With r²SCAN, we obtain for the neutral v(Cs) defect (next to 2 Br and 4 Cl) in ordered CsCl0.75Br0.25 (Pm-3m, #221) (32 atoms per supercell) a mean radial displacement of the defect's first coordination shell (positive outward) of 0.152 Å and a greatest distance moved by any host atom of 0.205 Å. With r²SCAN, we obtain for the neutral Se(Co) defect (4-fold site) in Co5Se8 (I-4m2, #119) (26 atoms per supercell) a mean radial displacement of the defect's first coordination shell (positive outward) of 0.293 Å and a greatest distance moved by any host atom of 0.296 Å. With r²SCAN, we obtain for the neutral v(Ti) defect in Ti2TaSn (P4/mmm, #123) (32 atoms per supercell) a mean radial displacement of the defect's first coordination shell (positive outward) of 0.000 Å and a greatest distance moved by any host atom of 0.124 Å. Calculations on the neutral v(Cd) defect (site 2 of 2) in Cd3SnS4 (P4/mmm, #123) (32 atoms per supercell) with r²SCAN yield a mean radial displacement of the defect's first coordination shell (positive outward) of 0.127 Å and a greatest distance moved by any host atom of 0.168 Å. Calculations on the neutral v(Al) defect (10-fold site) in CoAl6Ge2 (P31m, #157) (27 atoms per supercell) with r²SCAN yield a mean radial displacement of the defect's first coordination shell (positive outward) of -0.185 Å and a greatest distance moved by any host atom of 0.624 Å. With r²SCAN, we obtain for the neutral Nb(Ru) defect (13-fold site) in NbRu3Si2 (P4/mmm, #123) (24 atoms per supercell) a mean radial displacement of the defect's first coordination shell (positive outward) of 0.036 Å and a greatest distance moved by any host atom of 0.103 Å. Calculations on the neutral v(Au) defect (next to 2 Ag, 2 Au and 8 Pd) in Pd4Au2Ag (P1, #1) (28 atoms per supercell) with r²SCAN yield a mean radial displacement of the defect's first coordination shell (positive outward) of -0.044 Å and a greatest distance moved by any host atom of 0.091 Å. Calculations on the neutral v(Au) defect in AuAg2 (I4/mmm, #139) (27 atoms per supercell) with r²SCAN yield a mean radial displacement of the defect's first coordination shell (positive outward) of -0.046 Å and a greatest distance moved by any host atom of 0.048 Å. Calculations on the neutral v(Pt) defect (site 1 of 2) in HfPt4Se10 (P-3m1, #164) (45 atoms per supercell) with r²SCAN+D3(BJ) yield a mean radial displacement of the defect's first coordination shell (positive outward) of -0.162 Å and a greatest distance moved by any host atom of 0.604 Å. Calculations on a neutral Pb vacancy (site 1 of 2) in Pb2HfTiO6 (Cm) (30-atom cell) with r²SCAN yield a mean radial displacement of the defect's first coordination shell (positive outward) of 0.291 Å and a greatest distance moved by any host atom of 0.370 Å. Calculations on a neutral V-on-Ru antisite in TiV2Ru (F-43m) (32-atom cell) with r²SCAN yield a mean radial displacement of the defect's first coordination shell (positive outward) of 0.023 Å and a greatest distance moved by any host atom of 0.054 Å. With r²SCAN+D3(BJ), we obtain for the neutral v(S) defect (site 3 of 4) in TaNb2WS8 (Imm2, #44) (24 atoms per supercell) a mean radial displacement of the defect's first coordination shell (positive outward) of 0.154 Å and a greatest distance moved by any host atom of 0.386 Å. With r²SCAN, we obtain for the neutral v(Ge) defect (site 10 of 12) in ordered Sn0.125Ge0.75Si0.125 (Cm, #8) (48 atoms per supercell) a mean radial displacement of the defect's first coordination shell (positive outward) of -0.427 Å and a greatest distance moved by any host atom of 0.494 Å. Calculations on the neutral Sn(Hg) defect in Cu2HgSnSe3Te (Cm, #8) (32 atoms per supercell) with r²SCAN yield a mean radial displacement of the defect's first coordination shell (positive outward) of 0.124 Å and a greatest distance moved by any host atom of 0.342 Å. Calculations on the neutral Si(Fe) defect (site 1 of 2) in LaFe2Si (R3m, #160) (32 atoms per supercell) with r²SCAN yield a mean radial displacement of the defect's first coordination shell (positive outward) of 0.002 Å and a greatest distance moved by any host atom of 0.058 Å. Calculations on a neutral Sc vacancy in ScAgTe2 (R3m) (28-atom cell) with r²SCAN yield a mean radial displacement of the defect's first coordination shell (positive outward) of -0.028 Å and a greatest distance moved by any host atom of 0.135 Å. With r²SCAN, we obtain for a neutral Pt vacancy in Zr2PtGa3 (P63/mmc) (36-atom cell) a mean radial displacement of the defect's first coordination shell (positive outward) of -0.133 Å and a greatest distance moved by any host atom of 0.149 Å. With r²SCAN, we obtain for the neutral v(O) defect in Ti8C5O3 (R-3m, #166) (32 atoms per supercell) a mean radial displacement of the defect's first coordination shell (positive outward) of 0.013 Å and a greatest distance moved by any host atom of 0.039 Å. With GGA-PBEsol, we obtain for the neutral Mg(Cd) defect (next to 3 S and 1 Se) in MgCd4S3Se2 (P1, #1) (30 atoms per supercell) a mean radial displacement of the defect's first coordination shell (positive outward) of -0.056 Å and a greatest distance moved by any host atom of 0.056 Å. With r²SCAN, we obtain for the neutral v(Ga) defect (site 2 of 2) in InGa6N7 (R3, #146) (28 atoms per supercell) a mean radial displacement of the defect's first coordination shell (positive outward) of 0.210 Å and a greatest distance moved by any host atom of 0.267 Å. With r²SCAN, we obtain for a neutral Tl-on-Ta antisite in Fr2TlTaO4 (Imm2) (32-atom cell) a mean radial displacement of the defect's first coordination shell (positive outward) of 0.307 Å and a greatest distance moved by any host atom of 0.427 Å. Calculations on the neutral v(Te) defect (site 1 of 4) in Hg6ZnSe3Te4 (Cm, #8) (42 atoms per supercell) with GGA-PBEsol yield a mean radial displacement of the defect's first coordination shell (positive outward) of -0.521 Å and a greatest distance moved by any host atom of 0.812 Å. Calculations on the neutral Si(Ge) defect (site 12 of 13) in ordered Sn0.125Ge0.8125Si0.0625 (P3m1, #156) (48 atoms per supercell) with r²SCAN yield a mean radial displacement of the defect's first coordination shell (positive outward) of -0.042 Å and a greatest distance moved by any host atom of 0.045 Å. Calculations on a neutral Ca vacancy in CaMg2Au2 (P4/mmm) (30-atom cell) with r²SCAN yield a mean radial displacement of the defect's first coordination shell (positive outward) of 0.072 Å and a greatest distance moved by any host atom of 0.088 Å. Calculations on a neutral P-on-Ga antisite (next to 2 As and 2 P) in Ga4PAs3 (Amm2) (32-atom cell) with r²SCAN yield a mean radial displacement of the defect's first coordination shell (positive outward) of 0.060 Å and a greatest distance moved by any host atom of 0.088 Å. Calculations on a neutral O vacancy (site 1 of 4) in HfGe3O8 (P2/m) (48-atom cell) with r²SCAN yield a mean radial displacement of the defect's first coordination shell (positive outward) of 0.020 Å and a greatest distance moved by any host atom of 0.243 Å. Calculations on the neutral v(Ag) defect (4-fold site) in Ba2Ag6As5 (I4/mmm, #139) (26 atoms per supercell) with r²SCAN yield a mean radial displacement of the defect's first coordination shell (positive outward) of -0.025 Å and a greatest distance moved by any host atom of 0.097 Å. With r²SCAN, we obtain for the neutral Ba(Ca) defect (next to 4 Ba, 6 Ca and 2 Sr) in Ba3Sr3Ca8 (P-1, #2) (28 atoms per supercell) a mean radial displacement of the defect's first coordination shell (positive outward) of 0.075 Å and a greatest distance moved by any host atom of 0.101 Å. With r²SCAN, we obtain for a neutral Hf-on-Y antisite in Y2HfN3 (I4/mmm) (30-atom cell) a mean radial displacement of the defect's first coordination shell (positive outward) of -0.106 Å and a greatest distance moved by any host atom of 0.135 Å. With r²SCAN, we obtain for the neutral v(Zn) defect (site 1 of 3) in CdHg2Zn3Te6 (Cm, #8) (36 atoms per supercell) a mean radial displacement of the defect's first coordination shell (positive outward) of -0.117 Å and a greatest distance moved by any host atom of 0.197 Å. With r²SCAN, we obtain for the neutral v(Mn) defect (next to 3 Ge, 2 Mn and 3 Si) in ordered Mn5Ge1.5Si1.5 (P-62m, #189) (32 atoms per supercell) a mean radial displacement of the defect's first coordination shell (positive outward) of -0.057 Å and a greatest distance moved by any host atom of 0.139 Å. With r²SCAN, we obtain for the neutral v(Si) defect (site 4 of 5) in GeSi5 (P-6m2, #187) (48 atoms per supercell) (remark: doubtful: the cell, or its vacuum, may be too small for this result) a mean radial displacement of the defect's first coordination shell (positive outward) of 0.191 Å and a greatest distance moved by any host atom of 0.835 Å.